{"compound": "BaCaZr2O6", "space_group": "Imm2", "method": "DFT-PBEsol", "volume [Å³/atom]": 13.7}
{"compound": "SnHf3Zn4O12", "space_group": "P-1", "method": "DFT-r2SCAN", "CBM effective mass [m0]": 0.32}
{"compound": "Mg2BaSb2O8", "space_group": "R-3", "method": "DFT-HSE06", "computed band-gap energy [eV]": 4.00}
{"compound": "Se4O9", "space_group": "R-3", "system": "(0001)-plane biaxial strain: -3%, cell clamped out of plane", "method": "rVV10", "wavenumber of the lowest-lying optical phonon at the Brillouin zone centre (negative if imaginary) [cm^-1]": 72.48}